## cyclo[CH2CH2CH2CH2CH]* + * → cyclo[CH2CH2CH2CHCH]* + H* on Al/Cu-terminated CuAl(001) of the η2 phase, Miller indices referred to axes with b < c < a
harmonic transition-state theory on RPBE//rev-vdW-DF2 results
log₁₀ of the forward rate constant kf (s⁻¹) at 200 °C: 2.1
log₁₀ of the forward rate constant kf (s⁻¹) at 300 °C: 4.0
log₁₀ of the forward rate constant kf (s⁻¹) at 400 °C: 5.4
log10 of the reverse rate constant in s⁻¹ at 300 °C, per site at unit coverages: 5.8

## Mo((CH3)3CN)2(N(CH3)2)2* → Mo((CH3)3CN)(N(CH3)2)2* + (CH3)3CN* on Mo(321) at an O precoverage of 7.8 nm⁻², lateral cell area: 1.67 nm²
harmonic transition-state theory on rev-vdW-DF2 results
remark: this method missed its lab check on clean surfaces' barriers; the layer rearranges into a higher form than its reference, and a lower one may exist; it may split as it lands; may be too fast, as any rise to the separated fragments isn't counted
log₁₀ of the forward rate constant kf (s⁻¹) at 200 °C: 8.4
log₁₀ of the forward rate constant kf (s⁻¹) at 300 °C: 9.4
log₁₀ of the forward rate constant kf (s⁻¹) at 400 °C: 10.1

## elementary step RhCl3* → RhCl2* + Cl* on Si-covered Rh(111) with 9.9 preadsorbed Si atoms per nm², lateral cell area: 1.01 nm²
harmonic transition-state theory on r²SCAN+rVV10//rev-vdW-DF2 results
remark: the same calculation in rev-vdW-DF2 missed its lab check on clean surfaces' barriers; a bond is so stretched that an adsorbate may be little more than its pieces; it may split as it lands; the slab's lower magnetic state isn't used; may be too fast, as any rise to the separated fragments isn't counted
log₁₀ of the forward rate constant kf (s⁻¹) at 200 °C: 9.4
log₁₀ of the forward rate constant kf (s⁻¹) at 300 °C: 9.9
log₁₀ of the forward rate constant kf (s⁻¹) at 400 °C: 10.3

## the reaction N2* → 2 N* on Ru(10-15) precovered with 8.9 NH per nm², 1.35 nm² cell
harmonic transition-state theory on RPBE//rev-vdW-DF2 results
remark: the barrier may be too high, as the path starts above the reactants' lowest state; the reactant is unbound in this method, so this means little
log₁₀ of the forward rate constant kf (s⁻¹) at 200 °C: -2.3
log₁₀ of the forward rate constant kf (s⁻¹) at 300 °C: 0.1
log₁₀ of the forward rate constant kf (s⁻¹) at 400 °C: 1.8

## the reaction HI* → H* + I* on Al/Ni-terminated NiAl(110) precovered with 7.5 I per nm², 0.94 nm² cell
harmonic transition-state theory on rev-vdW-DF2 results
remark: this method missed its lab check on clean surfaces' barriers; the barrier may be too high, as the path starts above the reactants' lowest state; the layer rearranges into a higher form than its reference, and a lower one may exist
log₁₀ of the forward rate constant kf (s⁻¹) at 200 °C: 7.0
log₁₀ of the forward rate constant kf (s⁻¹) at 300 °C: 7.9
log₁₀ of the forward rate constant kf (s⁻¹) at 400 °C: 8.6
log10(reaction probability per collision from the gas) at 300 °C, site blocking by the layer ignored: -4.4

## cleavage of RuCl4* into RuCl3* and Cl* on CsCl-structured RuSi(110) with Ru/Si termination and 12.3 preadsorbed H per nm², lateral cell area: 0.97 nm²
harmonic transition-state theory on RPBE//rev-vdW-DF2 results
remark: the surface itself rearranges; the layer rearranges into a higher form than its reference, and a lower one may exist; the saddle has no imaginary mode on a rigid slab; may be too fast, as any rise to the separated fragments isn't counted; the reactant is unbound in this method, so this means little
log₁₀ of the forward rate constant kf (s⁻¹) at 200 °C: 13.0
log₁₀ of the forward rate constant kf (s⁻¹) at 300 °C: 13.1
log₁₀ of the forward rate constant kf (s⁻¹) at 400 °C: 13.1

## loss of one H atom from adsorbed Ir(CH2CHCH2)3 to the Ir(111) surface, leaving Ir(CH2CHCH2)2(CH2CHCH)* and H*, at a CH2CHCH2 precoverage of 1.9 per nm², lateral cell area: 1.61 nm²
harmonic transition-state theory on optB88-vdW//rev-vdW-DF2 results
remark: the same calculation in rev-vdW-DF2 missed its lab check on clean surfaces' barriers; may be too fast, as any rise to the separated fragments isn't counted
log₁₀ of the forward rate constant kf (s⁻¹) at 200 °C: 5.9
log₁₀ of the forward rate constant kf (s⁻¹) at 300 °C: 7.3
log₁₀ of the forward rate constant kf (s⁻¹) at 400 °C: 8.3

## reaction Hf(CH3O)(MeCp)2(CH3)(NH3)* → Hf(CH3O)(MeCp)2(NH3)* + CH3* on Hf/N-terminated HfN(100)
harmonic transition-state theory on optB88-vdW//rev-vdW-DF2 results
remark: the same calculation in rev-vdW-DF2 missed its lab check on barriers
log₁₀ of the forward rate constant kf (s⁻¹) at 200 °C: -0.7
log₁₀ of the forward rate constant kf (s⁻¹) at 300 °C: 1.7
log₁₀ of the forward rate constant kf (s⁻¹) at 400 °C: 3.3
log10 of the reverse rate constant in s⁻¹ at 300 °C, per site at unit coverages: 4.6